Task: estimate the HSE result for a chlorine atom occupying a sulfur lattice site (site 1 of 2) in Cd5S3Se2 (space group Immm) (sublattice concentration 1/9).
Answer: energy of substitution -0.45 eV

Q: What does SOGGA give for ZrScPd16 (space group C2/m)?
A: The electronic density of states near the Fermi level (within about 0.4 eV) is 0.945 states/eV per atom and the E_mix (ref. ScPd8 and ZrPd8, both I4/mmm) is -0.091 meV/atom.

Q: What does r²SCAN give for a neutral Sc vacancy (next to 3 C) in Sc8C3N (space group R-3m) (24-atom cell)?
A: The electronic density of states near the Fermi level (within about 0.4 eV) is 0.636 states/eV per atom.

Task: estimate the GGA-PBEsol result for CaIn2S2Te2 (space group C2).
Answer: electron band mass 0.33 m_0

Q: What does LDA give for InPb3Pd2 (space group Fmm2)?
A: The formation energy per atom is -0.28 eV atom⁻¹.

Task: estimate the r2SCAN+D3(BJ) result for a gallium atom occupying a germanium lattice site in FeB-type zirconium monogermanide (sublattice concentration 1/16) (remark: doubtful: it includes the strain energy of another functional's geometry).
Answer: energy of substitution 0.08 eV

Task: estimate the r2SCAN+SOC result for a neutral yttrium vacancy defect in BiLaTeY (space group R3m) (52-atom supercell).
Answer: electronic density of states near the Fermi level (within about 0.4 eV) 0.395 states/eV per atom

Q: What does HSE12s give for NaRhS2 (space group P-3m1)?
A: The calculated lowest direct band-gap energy E_dir is 2.548 eV and the hole effective mass (harmonic mean over directions) is 1.659 m_0.

Task: estimate the GGA-PBEsol result for Al2IrMg4Pt (space group P-6m2).
Answer: K0 98 GPa

Task: estimate the GGA-PBEsol result for a neutral Cu-on-In antisite in Y3Cu2In3 (space group P31m) (24-atom cell, from the pure elements).
Answer: ΔEf 0.98 eV

Q: What does GGA-PBEsol give for the (100) facet of AgAuSc (space group P4/nmm) (5.3 Å thick layer)?
A: The specific surface energy is 1.73 J/m^2.

Q: What does GGA-PBEsol give for the (110) facet of B19 MoPt (8.1 Å thick layer)?
A: The mean NN distance is 2.625 Å, the distance between the top and bottom atomic planes of the slab is 6.815 Å and the minimum nearest-neighbour distance is 2.536 Å.